IrF$_6$* dissociation to IrF$_5$* + F* on Zn/Ir(111) with 15.5 Zn atoms/nm², cell cross-section 1.03 nm^2 / optB88-vdW//rev-vdW-DF2 (remark: the same calculation in rev-vdW-DF2 missed its lab check on clean surfaces' barriers) / forward barrier E$_a$,fwd, referenced to the adsorbed reactant 0.19 eV / transition-state energy relative to the gas-phase reactant -3.68 eV
amorphous ZrSiO4, one Ar atom, at one cell's bottleneck, in a ring of 1 Zr, 6 Si and 7 O atoms, centred 1.68 Å from the nearest atom of the undisturbed glass, closest contact Ar to O 2.60 Å / PBE0-D3(BJ) on r2SCAN+rVV10 geometries (remark: not checked against measurements; a learned potential made the glass) / activation energy for permeation, from the gas phase to the top of the easiest path through the glass 2.31 eV / energy barrier for diffusion along the easiest path through the glass (highest point minus lowest-energy site) 2.34 eV
InSb (F-43m) at a substitutional Sn doping level of 2.3×10²⁰ cm⁻³ (In-site dopant fraction x = 1.56%), neutral dopants in a periodic supercell, lattice constants fixed at the undoped r2SCAN+rVV10 values, without SOC / LAK on r2SCAN geometries (remark: not checked against measurements) / ΔE$_V$ on doping (host-core aligned) -0.018 eV / spectral weight P$_{Km}$(k) of the valence band edge state 100 % / tin character of the valence band edge 0.2 % / host-core-aligned shift of the conduction band minimum (CBM) with doping -0.067 eV / spectral weight P$_{Km}$(k) of the conduction band edge state 94 % / proportion of the CBM wavefunction residing on Sn 2.3 %
amorphous In-Ga-Zn oxide (In:Ga:Zn = 2:1:2), O atom (bonded to 2 In and 1 Zn at 1.91 to 2.08 Å), defect-free, quenched sample 5 / DFT-r2SCAN (remark: such values missed their lab check; a learned potential made the glass) / nuclear quadrupole coupling constant C_Q of ¹⁷O 4.80 MHz / quadrupolar asymmetry parameter η$_Q$ 0.23